1. Zr₃SnO₈ [P4̄3m]: r²SCAN+rVV10 bulk elastic modulus 229 GPa
2. cubic antiperovskite Ca₃BiN: a photodiode's simulation (drift-diffusion, with HSE06's gap and AMSET on r²SCAN's bands) photodiode 3 dB bandwidth 5.33 GHz, efficiency-bandwidth product 5.33 GHz, saturation current density J_sat 805.8 A/cm², quantum efficiency under 355 nm illumination 100 %